DFT results

HSE06 hybrid DFT gives a neutral As-on-P antisite (next to 3 Al and 1 In) in Al4 As5 In4 P3 [#8] (32-atom simulation cell, with respect to the elemental phases) a formation enthalpy of 0.1 eV.

DFT-LDA gives a neutral Zn-site vacancy (next to 2 Ni and 9 Zn) in Ni1 Zn6 [#63] (supercell size: 28 atoms, chemical potential limit: Ni-rich) (remark: doubtful: it includes the strain energy of another functional's geometry) a formation enthalpy of 1.1 eV.

r2SCAN meta-GGA predicts that a Sb-for-Mg substitution in Mg1 O4 V2 [#74] (on 1 of 4 sublattice sites) has a lattice parameter a of 5.900 Å, a unit-cell parameter b of 6.059 Å, a lattice parameter c of 8.630 Å, a ⟨d$_{NN}$⟩ (dopant site, 6-fold coordination) of 2.225 Å and a change in cell volume per atom of 5.022 %.

DFT (PBEsol) predicts that Au1 Cd1 Cs2 O1 [#11] has a lowest optical-branch frequency at the BZ center (negative for an imaginary mode) of 25.68 1/cm.

Experiment gives the (110) surface of InP (F-43m) an ionisation energy of 5.69 eV (zincblende, (110) face, 300 K, photoemission). HSE06 hybrid DFT predicts that a (110)-oriented surface of cubic InP [#216] (10.4 Å thick layer) has an ionization potential (IP) of 5.6 eV.

BEEF-vdW gives Cr substituting for Lu in M'-LuTaO4 [P2/c] (1 in 4) a total spin magnetic moment of the cell of 3 μ_B and a largest atomic spin magnetic moment of 2.799 μ_B.

OFR2 predicts that Mo6 Ta2 W1 [#12] (remark: doubtful: it includes the strain energy of another functional's geometry) has an E$_{form}$ of -0.1 eV atom⁻¹.

r2SCAN+SOC predicts that an In-for-Au substitution in Au6 Ba2 Mg1 Si1 [#166] (on 1 of 18 sublattice sites) has a DOS within ~0.4 eV of E$_{F}$ of 0.404 states/eV per atom.